formula, case, theory, remark, result
"Cu2O(100) model of the Cu native oxide, with 5.6 bridging OH sites per nm²", "reaction O-[C3H9Si]* + MoCl5 → O-MoCl4* + [C3H9Si]Cl at a full inhibitor layer of (dimethylamino)trimethylsilane (bound by SiMe3(NMe2) + H* → SiC3H9* + C2H7N; 2.8 per nm²), less one molecule per cell,, A = 1.43 nm² per cell", r2SCAN+rVV10, an unconfirmed saddle, q_Bader of the reacting O atom at the transition state -1.11 e; q_Bader of the reacting Si atom at the transition state 2.91 e; q_Bader of the reacting Mo atom at the transition state 2.04 e; q_Bader of the reacting Cl atom at the transition state -0.68 e
amorphous HfO2 with 6.7 OH per nm², "reaction C3H9Si* + H2 → C3H10Si + H* at a full inhibitor layer of (dimethylamino)trimethylsilane (bound by SiMe3(NMe2) + H* → SiC3H9* + C2H7N; 2.5 per nm²), 1.19 nm² cell", r2SCAN+rVV10, one patch of a glass that a learned potential made, q_Bader of the reacting O atom at the transition state -1.44 e; q_Bader of the reacting Si atom at the transition state 2.96 e
amorphous SiO2 with 4.1×10¹⁴ OH/cm², "reaction O-H* + HfCl4 → O-HfCl3* + HCl at a full inhibitor layer of butylphosphonic acid (bound by BuPO3H2 + OH* → PC4H10O3* + H2O; 3.4 per nm²), A = 1.45 nm² per cell", r2SCAN+rVV10, an unconfirmed saddle; one patch of a glass that a learned potential made; the slab has a lower form, q_Bader of the reacting O atom at the transition state -1.53 e; q_Bader of the reacting H atom at the transition state 0.46 e; q_Bader of the reacting Hf atom at the transition state 2.56 e; q_Bader of the reacting Cl atom at the transition state -0.45 e
amorphous Al2O3 with 7.2×10¹⁴ OH/cm², "reaction Mo(CO)6 → Mo(CO)5* + CO at a full inhibitor layer of ethanol (bound by EtOH + OH* → C2H5O* + H2O; 5.4 per nm²), A = 1.11 nm² per cell", r2SCAN+rVV10, "a surface atom is drawn up, over an unknown barrier; an unconfirmed saddle; one patch of a glass that a learned potential made; the slab has a lower form", q_Bader of the reacting O atom at the transition state -1.43 e; q_Bader of the reacting Mo atom at the transition state 1.43 e; q_Bader of the reacting C atom at the transition state 1.14 e